Calculations on a phosphorus-for-tellurium substitution (site 3 of 3) in Zr5Te6 (zirconium telluride) [P-3m1, no. 164] (1 of 18 replaced) with r²SCAN+SOC (remark: doubtful: it includes the strain energy of another functional's geometry) yield a substitutional energy of -0.14 eV.
Calculations on a calcium-for-niobium substitution in Nb3Te4 (niobium telluride) [P63/m, no. 176] (1 of 12 replaced) with rev-vdW-DF2 (remark: doubtful: it includes the strain energy of another functional's geometry) yield a substitutional energy of -0.95 eV.
Calculations on an aluminum-for-germanium substitution in ordered CaSn0.5Ge0.5Se2 [P2/m, no. 10] (1 of 4 replaced) with r²SCAN+SOC (remark: doubtful: it includes the strain energy of another functional's geometry) yield a substitutional energy of 0.01 eV.
With r²SCAN+rVV10, we obtain for a copper-for-palladium substitution in Ca5Pd2Ge (calcium palladium germanide) [Fmmm, no. 69] (1 of 8 replaced) a substitutional energy of 1.35 eV.
With DFT-LDA, we obtain for an antimony-for-tellurium substitution (next to 3 Ga) in a sheet of In2Ga4Te3S3 (1 of 9 replaced) (remark: doubtful: it includes the strain energy of another functional's geometry) a substitutional energy of 1.23 eV.
Calculations on a tungsten-for-niobium substitution in Rb2NbSeCl5 [I4mm, no. 107] (1 of 4 replaced) with MACE-MPA-0 (machine-learned potential) yield a substitutional energy of 2.20 eV.
With MACE-MPA-0 (machine-learned potential), we obtain for an antimony-for-selenium substitution (next to 1 Cu and 2 Sc) in BaScCuSe3 (barium scandium copper selenide) [P21/m, no. 11] (1 of 12 replaced) a substitutional energy of 2.31 eV.
Calculations on an indium-for-silver substitution in AgCuAu2Sn2 intermetallic [C2/m, no. 12] (1 of 6 replaced) with DFT (PBEsol) yield a substitutional energy of 0.21 eV.